r2SCAN with half a core hole gives an O atom (neighbours Zn at 2.05 Å (which has 5 O), In at 2.18 Å (5 O), In at 2.21 Å (6 O), In at 2.31 Å (6 O)) in low-density amorphous structure of InGaZnO₄ at 4.75 grams per cubic centimetre (lower-energy rearrangement of defect-free quenched sample 1, with a broadening of 1 eV, photon energies calibrated to the peak measured for ZnO) (remark: such values missed their lab check; a learned potential made the glass) an onset of the O K-edge absorption (where the cross-section reaches 0.25 Mb) of 531.28 eV, a centroid of the O K-edge absorption (over 528 to 548 eV) of 538.30 eV, a peak energy of the O K-edge absorption (1st of 2 peaks) of 533.4 eV and a peak energy of the O K-edge absorption (2nd of 2 peaks) of 538.9 eV.